DFT results

We ran rev-vdW-DF2 on the bond scission of adsorbed CCCH₂O that gives CCCHO* and H* on iridium (100) (remark: this method missed its lab check) and found that its activation energy from the adsorbed reactant is 0.86 eV.
When CH₃OH* → CH₃O* + H* on ethylbenzene-precovered Mo(321) (1.2 molecules/nm²) (1.67 nm² cell, PhEt: ethylbenzene) is calculated with optB88-vdW//rev-vdW-DF2 (remark: the same calculation in rev-vdW-DF2 missed its lab check on clean surfaces' barriers), the activation energy from the adsorbed reactant is 0.26 eV and the reverse activation energy relative to the separately adsorbed products is 2.14 eV.
When the reaction CH3CH(CH3)OH* → CH3C(CH3)OH* + H* on Rh(111) precovered with 1.9 (EtCp) per nm² (1.57 nm² cell) is calculated with rev-vdW-DF2 (remark: this method missed its lab check on clean surfaces' barriers), the activation energy from the adsorbed reactant is 0.80 eV.
When CH₃OH(ads) → CH₃O(ads) + H(ads) on Ru(0001) with 1.3 nm⁻² of preadsorbed 2,4-dimethylpentadienyl (1.59 nm² cell, dmpd: 2,4-dimethylpentadienyl) is calculated with rev-vdW-DF2 (remark: this method missed its lab check on clean surfaces' barriers), the activation energy from the adsorbed reactant is 0.53 eV and the reverse activation energy relative to the separately adsorbed products is 1.15 eV.